Simulation summary

## Ba2ZrPbO6 in Fm-3m
revTPSS results
calculated lowest direct bandgap: 2.350 eV

## In5GaN6 in P3m1, -1% uniaxial strain along [11-20]
r2SCAN+rVV10 results
remark: doubtful: the gap is so narrow that the bands may be crossed or inverted
calculated lowest direct bandgap: 0.114 eV

## AlInAsSb in No. 25, in the GaAlAsSb lattice
DFT-PBE results
G_H: 26.35 GPa
Hill-averaged Young's modulus: 70.85 GPa

## InPd2Ge in No. 31
PET-OMAD-S (machine-learned potential) results
bulk modulus: 120 GPa